Formula  Space group  System  Method  Remark  Result
BeP₂  C2/c  holes in the valence band  r2SCAN + SOC  The undoped crystal's own electrons and holes change the coefficient by 10 μV/K or more up to 10¹⁸ per cm³ at 900 K, and the second set's often at heavier doping and lower temperature too. Those values hang on the gap, and on giving electrons and holes the same relaxation time. r2SCAN usually makes a gap too narrow. HSE06 gives these bands a gap of 1.53 eV  Seebeck coefficient at 600 K (doping 1e+18 per cm³) 589 μV/K; Seebeck coefficient at 600 K (doping 1e+19 per cm³) 392 μV/K; Seebeck coefficient at 600 K (doping 1e+20 per cm³) 210 μV/K; Seebeck coefficient at 600 K (doping 1e+21 per cm³) 81 μV/K
takedaite (Ca₃(BO₃)₂)  -  conduction electrons  HSE06 + SOC  -  Seebeck coefficient at 600 K (doping 1e+18 per cm³) -501 μV/K; Seebeck coefficient at 600 K (doping 1e+19 per cm³) -305 μV/K; Seebeck coefficient at 600 K (doping 1e+20 per cm³) -130 μV/K
MgP₄  P2₁/c  conduction electrons  HSE06 + SOC  -  Seebeck coefficient at 600 K (doping 1e+18 per cm³) -566 μV/K; Seebeck coefficient at 600 K (doping 1e+19 per cm³) -369 μV/K; Seebeck coefficient at 600 K (doping 1e+20 per cm³) -183 μV/K; Seebeck coefficient at 600 K (doping 1e+21 per cm³) -45 μV/K
WO₃  Pbcm  holes in the valence band  r2SCAN + SOC  -  Seebeck coefficient at 600 K (doping 1e+18 per cm³) 748 μV/K; Seebeck coefficient at 600 K (doping 1e+19 per cm³) 549 μV/K; Seebeck coefficient at 600 K (doping 1e+20 per cm³) 352 μV/K; Seebeck coefficient at 600 K (doping 1e+21 per cm³) 168 μV/K